Computed values

Crystal & Space group & Method & Result \\
\hline
BaP$_2$Si & #15 & Boltzmann equation in r2SCAN & share of the lattice thermal conductivity that is tunnelling between modes at 300 K by the Boltzmann equation in r2SCAN 22.90 %; ratio of the best direction's lattice thermal conductivity to the worst's at 300 K by the Boltzmann equation in r2SCAN 2.11; lattice thermal conductivity in its worst direction at 300 K by the Boltzmann equation in r2SCAN 0.58 W/(m K); mean width of the phonons, as a share of their frequency, at 300 K by the Boltzmann equation in r2SCAN 4.08 %; mean lattice thermal conductivity at 300 K by the Boltzmann equation in r2SCAN 0.98 W/(m K) \\
beta-NaFeO2-type cadmium germanium nitride & - & Boltzmann equation in r2SCAN & share of the lattice thermal conductivity that is tunnelling between modes at 300 K by the Boltzmann equation in r2SCAN 0.51 %; ratio of the best direction's lattice thermal conductivity to the worst's at 300 K by the Boltzmann equation in r2SCAN 1.17; lattice thermal conductivity in its worst direction at 300 K by the Boltzmann equation in r2SCAN 23.39 W/(m K); mean width of the phonons, as a share of their frequency, at 300 K by the Boltzmann equation in r2SCAN 0.74 %; mean lattice thermal conductivity in r2SCAN at 300 K 26.07 W/(m K) \\